Simulation summary

[DFT-r2SCAN] L10 NiPt(101) slab, no spin: work function = 5.4 eV
[HSE06, as a correction to r²SCAN+U] Pb2WO5(11-1) slab (C2/m, No. 12): electron affinity by HSE06 = 1.98 eV, ionisation energy by HSE06 = 5.97 eV
[DFT-r2SCAN] SrPd5Se(001) slab (P4/mmm, No. 123): adsorption energy of H by r2SCAN = -0.85 eV, adsorption energy of CO by r2SCAN = -1.691 eV, adsorption energy of H less that of CO by r2SCAN = 0.84 eV
[DFT-r2SCAN] melilite-type Gd2Be2GeO7: magnetic moment = 0.0 μB per atom
[HSEsol] HgCd3Zn8Te12 (P1, No. 1): computed band gap = 1.8 eV
[DFT-r2SCAN] AgSbSeO2F6 (P2_1/c, No. 14): density = 4.42 g/cm³, energy above competing phases = 31 meV/atom, cohesive energy = 3.50 eV/atom
[DFT-HSE06] SrLa4ON4 (I4/m, No. 87): computed least direct gap = 1.38 eV, computed band gap with spin-orbit coupling = 1.31 eV
[DFT-r2SCAN] Zr2TaFe8Al(10-11) slab (R3m, No. 160): surface energy = 2.4 J/m²
[r²SCAN+rVV10] BeHfTe (P63/mmc): magnetic moment = 0.0 μB per atom
[DFT (LDA)] Ir2B (P63/mmc), dilute Ti solute: heat of solution of Ti on Ir's site = -2.27 eV, heat of solution of Ti on Ir's site at saturation = 0.85 eV, change of volume by one atom of Ti on Ir's site = 0.4 Å³
[r²SCAN+rVV10] Ag2ZnSiTe4 (I-42m, No. 121): magnetic moment = 0.0 μB per atom
[DFT-r2SCAN] Zr5NbC6 (C2/m), dilute O solute: heat of solution of O on C's site = -4.97 eV, heat of solution of O on C's site at saturation = 0.14 eV, change of volume by one atom of O on C's site = -0.6 Å³
[r²SCAN, with faces that a learned potential relaxed and DFT didn't] bilayer Ruddlesden–Popper La-327 (Cmcm, No. 63): formation energy of a 5 nm particle, from slabs that a learned potential relaxed and DFT didn't = -2.636 eV per atom
[DFT-r2SCAN] antiperovskite Ca3TlN: formation energy = -0.8 eV per atom
[the study of a defect (r²SCAN+rVV10, against HSE06's band edges)] MoSCl (F-43m, No. 216), H interstitial: defect's formation energy in mid-gap, under the growth that favours it = 1.99 eV
[r²SCAN with the RPA's correction] PtCu (P4/mmm, No. 123), neutral Pt vacancy: energy of a vacancy of Pt with the RPA's correction = 1.52 eV
[r²SCAN+rVV10] MgZnS2 (P-4m2, No. 115): shear modulus = 26 GPa, Young's modulus = 69 GPa
[DFT-r2SCAN] Ca2MnPd7P3 (I-4m2, No. 119): formation energy = -0.8 eV per atom
[DFT-r2SCAN] scandium monosilicate (Sc2SiO5) (C2/c, No. 15): density = 3.41 g/cm³, energy above competing phases = -1 meV/atom, cohesive energy = 6.94 eV/atom; vs expt.: Sc2SiO5 (monoclinic C2/c): density 3.52 g/cm³ (single crystal)
[DFT-r2SCAN] ScAsSe (Pnma, No. 62): computed band gap = 0.2 eV
[r²SCAN+U] Ni5O8 (C2/m): largest atomic moment = 1.62 μB, magnetisation = 0.00 T, lead of parallel spins over the best other order = -14.2 meV per magnetic atom
[r²SCAN+U] Fe13Ti7O30 (P1, No. 1): density = 4.88 g/cm³, energy above competing phases = 10 meV/atom
[r²SCAN+rVV10] Zn4OS3 (P-43m, No. 215): formation energy = -1.1 eV per atom
[DFT-r2SCAN] B2 iron rhodium(111) slab: surface energy = 2.4 J/m²
[DFT-r2SCAN] Nb3C2(101) slab (C2/m, No. 12): work function = 3.8 eV
[r²SCAN+rVV10] BaMg2Pt (Cmcm, No. 63): density = 6.00 g/cm³, energy above competing phases = -19 meV/atom, cohesive energy = 3.59 eV/atom, states at Fermi level = 0.55 per eV per atom
[DFT-r2SCAN] MoIr2 (Cmcm, No. 63): density = 18.29 g/cm³, energy above competing phases = 39 meV/atom, cohesive energy = 6.95 eV/atom, states at Fermi level = 0.58 per eV per atom
[DFT-r2SCAN] Y5Te3(010) slab (Pnma, No. 62): surface energy = 0.6 J/m²
[DFT-r2SCAN] KNaMg3O4 (Cm, No. 8): bulk modulus = 82 GPa
[DFT-PBEsol] ZrMnGe (P-62m, No. 189): density = 7.58 g/cm³, energy above competing phases = 50 meV/atom, states at Fermi level = 0.69 per eV per atom
[DFT-r2SCAN] HfCuGa(10-12) slab (P6_3/mmc, No. 194): work function = 4.1 eV
[r²SCAN+rVV10] SrAg2SiS4 (I222, No. 23): volume = 22 Å³ per atom